Calculated properties

With PBEsol on r²SCAN+rVV10 geometries, we obtain for a ferroelectric o-phase (Pca21) HfO2 (001) layer between two grounded O-terminated RuO2 (100) contacts (8 cation planes thick, rutile RuO2 strained to fit the film, abrupt single-domain model, polarization counted from cubic fluorite, polarized from bottom to top, with one O moved from the film's outermost layer into the electrode at the bottom interface, one per 79 Å², neutral cell) (remark: the same calculation in r2SCAN+rVV10 missed its lab check; an electrode reconstructed) a net energy of relocating that O atom into the electrode of 3.74 eV.

Calculations on the short-circuited Ag(111)/Pca2_1-Hf0.5Zr0.5O2(001)/Ag(111) heterostructure (8 cation planes thick, ordered alloy, fcc Ag strained to fit the film, abrupt single-domain model, polarization counted from cubic fluorite, polarized from bottom to top, with one O moved from the film's outermost layer into the electrode at the top interface, one per 79 Å², neutral cell) with r²SCAN+rVV10 (remark: this method missed its lab check; includes a change in the film far from the defect) yield a net energy of relocating that O atom into the electrode of 4.42 eV.

Calculations on a shorted capacitor of polar (Pca21) HfO2 (001) between Co-ended CoSi2(001) electrodes (8 cation planes thick, fluorite-type CoSi2 strained to fit the film, abrupt single-domain model, polarization counted from cubic fluorite, polarized from bottom to top, with one O moved from the film's outermost layer into the electrode at the top interface, one per 52 Å², neutral cell) with RPBE on r²SCAN+rVV10 geometries (remark: the same calculation in r2SCAN+rVV10 missed its lab check; the electrode is strained by up to 5.6%) yield a net energy of relocating that O atom into the electrode of 3.14 eV.

Calculations on a shorted capacitor of polar (Pca21) Hf0.5Zr0.5O2 (001) between Nb(110) electrodes (8 cation planes thick, ordered alloy, bcc Nb strained to fit the film, abrupt single-domain model, polarization counted from cubic fluorite, polarized from bottom to top, with one O moved from the film's outermost layer into the electrode at the top interface, one per 79 Å², neutral cell) with LDA on r²SCAN+rVV10 geometries (remark: the same calculation in r2SCAN+rVV10 missed its lab check) yield a net energy of relocating that O atom into the electrode of 0.56 eV.